{"formula": "(110)-oriented silicon with hydrogen surface termination outside the reaction site", "case": "band of the bend of SiH bonded to three Si (2 modes per cell) beside the reacting site before the step Si2H6(g) → SiH3* + SiH3* (at two bonded surface atoms (bare Si and bare Ge)), cell area 1.3 nm²", "xc": "r²SCAN+rVV10", "remark": "not checked against measurements", "per-cell infrared absorption intensity for light polarized normal to the surface [km/mol]": 1.1}